Within B3LYP-D4/C-PCM with no outer waters, [MoO2(C2HO4)2(H2O)2] in water (distorted octahedral, singlet, ligand bound by 2 carboxyl O, protonated at carboxyl O ×2; ligand, in any protonation state: oxalate) is found to have a shortest bond length from Mo to the ligand's carboxyl O of 1.983 Å, a longest bond length from Mo to the ligand's carboxyl O of 2.014 Å, a bond length from Mo to oxo of 1.690 Å, a shortest bond length from Mo to water of 2.258 Å and a longest bond length from Mo to water of 2.337 Å.